First-principles data

[DFT (r2SCAN)] amorphous In-Ga-Zn-O (In:Ga:Zn = 1:2:1), O atom (bonded to 1 In and 2 Ga; 2.64 Å from the defect) at interstitial H (charge +1; as a hydroxyl; nearest metals Ga at 2.4 Å, Ga at 2.4 Å, Zn at 2.4 Å, Ga at 2.7 Å and Zn at 2.8 Å) (remark: not checked against measurements; a learned potential made the glass; without the cell's charged background, about 0.2 eV higher per unit of positive charge; with the core hole its sign may differ): initial-state contribution to the O 1s binding energy shift from the average over O atoms in the defect-free film = -0.03 eV, defect-induced initial-state shift in the O 1s binding energy of the same atom = 0.05 eV
[harmonic transition-state theory on r2SCAN+rVV10//rev-vdW-DF2] the reaction Rh(acac)* + O* → Rh(CH3C(O)CHC(CH2)O)* + OH* on Rh(211), acac: acetylacetonate (remark: the same calculation in rev-vdW-DF2 missed its lab check on barriers; the slab's lower magnetic state isn't used): common logarithm of the rate constant of the forward reaction in s⁻¹ per site, at 200 °C and unit coverages = 2.8, common logarithm of the rate constant of the forward reaction in s⁻¹ per site, at 300 °C and unit coverages = 4.4, common logarithm of the rate constant of the forward reaction in s⁻¹ per site, at 400 °C and unit coverages = 5.6, log10(k_rev/s⁻¹) at 300 °C, per site at unit coverages = -2.0
[HSE06-D3(BJ)//r2SCAN+rVV10] amorphous HfO2 with 6.7 OH per nm², reaction O-H* + HfCp2Me2 → O-Hf(C5H5)Me2* + CpH (HfCp2Me2 = bis(cyclopentadienyl)dimethylhafnium) at a full inhibitor layer of acetic acid (bound by AcOH + OH* → C2H3O2* + H2O; 6.7 per nm²), less one molecule per cell,, 1.19 nm² cell (remark: not checked against measurements; a surface atom is drawn up, over an unknown barrier; one patch of a glass that a learned potential made): reaction energy from the separated reactants to the adsorbed products = -0.50 eV, reaction energy to the fully separated products, referenced to the separated reactants = -0.14 eV
[binary-encounter-Bethe (BEB) theory on Hartree-Fock orbitals with an ωB97M-V threshold] gaseous SbH2Me, name: dihydrido(methyl)antimony (remark: not checked against measurements): total ionization cross section at an incident electron energy of 10 eV = 0.204 Å², total ionization cross section at an incident electron energy of 12 eV = 0.740 Å², total ionization cross section at an incident electron energy of 15 eV = 2.02 Å², total ionization cross section at an incident electron energy of 20 eV = 4.13 Å², total ionization cross section at an incident electron energy of 30 eV = 6.81 Å², total ionization cross section at an incident electron energy of 50 eV = 8.47 Å²
[optB88-vdW on rev-vdW-DF2 geometries] adsorbate-free TiN(100), ordered monolayer of the phosphonic acid C10H6F17O3P (R-PO(OH)2 → RPO3* + H2, R = 1H,1H,2H,2H-perfluorodecyl) (remark: not checked against measurements; a small difference, which magnifies errors): ΔE_rxn per additional molecule for a coverage change from 2.80 to 3.20 nm⁻² (exothermic if negative) = -4.3 eV, ΔE_rxn per additional molecule for a coverage change from 3.20 to 3.74 nm⁻² (exothermic if negative) = -3.9 eV
[r2SCAN with HSE06 band edges + a polaron self-interaction correction] monoclinic ZrO2 (P21/c), B on Zr's site (remark: the host's gap may be too narrow; the carriers probably lie mostly on the host's atoms; this method missed its lab check): (0/1-) level relative to the valence band maximum = 1.05 eV, (0/1-) level's depth below the conduction band minimum = 4.16 eV
[r2SCAN+rVV10//rev-vdW-DF2] elementary step Hf(N(CH3)2)(ads) → Hf(ads) + N(CH3)2(ads) on the mixed Hf/N-terminated HfN(100) surface (remark: this method puts whole depositions too far uphill; the program warned about an electronic state): reaction energy for separately adsorbed reactants and products = 0.87 eV
[RPBE//rev-vdW-DF2] elementary step C2H2* → CHC* + H* on β-Mo2N(001) (Mo/N termination): activation barrier relative to the adsorbed reactant = 0.37 eV, Ea,app (from the gas-phase reactant) = -1.54 eV
[hybrid DFT (HSE06)] C (Fd-3m), interstitial C next to interstitial H, in its lowest form at each charge: (0/1-) level relative to the valence band maximum = 4.24 eV, d(ET − EV)/dp, 0/-1 level = 2 meV/GPa, rate of change with pressure of EC − ET for the (0/-1) level = 4 meV/GPa
[ωB97X-D3(BJ)] gaseous BH3(py)⁺, doublet, cation of: trihydrido(pyridine)boron: widest H–B–N angle = 120 degrees
[DFT (r2SCAN)] (30-32)[1-210] symmetrical tilt boundary in hexagonal close-packed zirconium (remark: a lower structure may exist; may depend on the cell's size): d_min(Zr-Zr) = 2.86 Å
[HSE06 ΔSCF on r2SCAN+rVV10 geometries] hydroxylated wurtzite ZnO(0001), with 5.6 bridging OH per nm², surface Zn atom (bonded to 4 O; 1.3 Å below the adsorbate-free surface's top heavy atom; one of 3 alike) beside the adsorbed product of the step OH* + EtSH → SEt* + H2O, coverage 0.92 per nm² (remark: its lab check passed, but had no case like this; the slab has an unscreened polarization field; the slab's own field lowers the top's lines by roughly 0.2 eV against the substrate's; the product may have lower forms): ΔBE(Zn 2p3/2) vs. the substrate peak = 0.68 eV
[rev-vdW-DF2] In substituting for one Mo atom 0.7 Å beneath the stepped Mo(321) surface (remark: run without spin, though it may be magnetic): z(In) − z(top atoms of clean surface) = -0.04 Å, displacement Δr of In from its nominal lattice site = 0.73 Å, distance between In and the closest Mo atom = 2.84 Å, partial charge on In from Bader analysis = -0.03 e, maximum host-atom displacement = 0.13 Å
[RPBE-D3//r2SCAN+rVV10] F2 adsorbed on bare α-quartz SiO2(0001), closed by siloxane bridges, coverage 0.70 per nm², intact (remark: not checked against measurements): ΔE_ads (negative means binding) = -0.06 eV
[optB88-vdW//rev-vdW-DF2] cyclo[C(CH2)CHCHCHCH] adsorbed on Sc/Si-terminated ScSi(010) (axes c < a < b) (remark: the same calculation in rev-vdW-DF2 missed its lab check): binding energy to the surface (negative if bound) = -3.20 eV, reaction energy of formation from gaseous CH4 and gaseous H2 = 4.56 eV
[hybrid DFT (HSE06)] CuAu-ordered Ga0.5Al0.5As, Mo_Al, ordered alloy (remark: less sure for a partly filled d or f shell): (1+/0) level relative to the valence band maximum = 0.97 eV, (1+/0) level's depth below the conduction band minimum = 0.88 eV, (0/1-) level relative to the valence band maximum = 1.58 eV, (0/1-) level's depth below the conduction band minimum = 0.27 eV